First-principles data

Mo4GaS8(001) surface (F-43m, #216), slab thickness = 14.5 Å
functional: r2SCAN+D3(BJ)-ATM
net magnetization: 0.07 μB per atom

Al2MnCu(110) surface (P4/mmm, #123), slab thickness = 4.0 Å
functional: optB88-vdW
net magnetization: 0.80 μB per atom